Calculated properties

We ran r2SCAN molecular dynamics on one impact of a neutral 5 eV H atom on rearranged form of amorphous SiO2 with F (incident along the normal, on a line that passes 0.56 Å from F 1.4 Å below the top and 0.92 Å from Si 2.3 Å below the top, slab at 0 K, depths below the host's highest atom, negative above it) (remark: one trajectory, not a mean; a learned potential made the glass) and found that its nearest-neighbor distance of the projectile at t = 0.3 fs is 2.85 Å, its nearest-neighbor distance of the projectile at t = 2.3 fs is 2.23 Å, its nearest-neighbor distance of the projectile at t = 4.4 fs is 1.63 Å, its nearest-neighbor distance of the projectile at t = 6.7 fs is 1.09 Å, its nearest-neighbor distance of the projectile at t = 8.6 fs is 0.94 Å and its nearest-neighbor distance of the projectile at t = 10.3 fs is 1.12 Å.